DFT results

formula	symmetry	functional	range-separation parameter of the model dielectric function [Å⁻¹]
magnesium germanium nitride	I-42d, #122	a fit to the RPA's screening (on r2SCAN's bands)	1.38
NH4Na2Tl3Be2InAlF14	P1, #1	a fit to the RPA's screening (on r2SCAN's bands)	1.30
aluminum orthoborate	Cmcm, #63	a fit to the RPA's screening (on r2SCAN's bands)	1.52
MgGa2GeN4	Pmn2_1, #31	a fit to the RPA's screening (on r2SCAN's bands)	1.39
monocalcium aluminate	P2_1/m, #11	a fit to the RPA's screening (on r2SCAN's bands)	1.48
ordered BiBr2.5Cl0.5	Pm, #6	a fit to the RPA's screening (on r2SCAN's bands)	1.10
Be10O7N2	R3m, #160	a fit to the RPA's screening (on r2SCAN's bands)	1.52
Ra2SiO4	C2/m, #12	a fit to the RPA's screening (on r2SCAN's bands)	1.38
chalcopyrite lithium gallium telluride	I-42d, #122	a fit to the RPA's screening (on r2SCAN's bands)	1.12
ordered Ga0.5Al0.5F3	R-3, #148	a fit to the RPA's screening (on r2SCAN's bands)	1.51
Tl2SeO3	P-3m1	a fit to the RPA's screening (on r2SCAN's bands)	1.22
GaAlO3	R3c	a fit to the RPA's screening (on r2SCAN's bands)	1.51